First-principles data

At the DFT-r2SCAN level, AlGa₃NiY (space group Cmcm, #63) shows a unscreened plasma energy of free electrons of 4.66 eV, a least unscreened plasma energy over polarisations of 3.27 eV, a lowest plasmon of 14.75 eV, a plasmonic quality −ε1/ε2 at 633 nm of 0.06, a sunlight absorbed by an opaque piece of 37 % and a daylight through a 10 nm film of 17 %.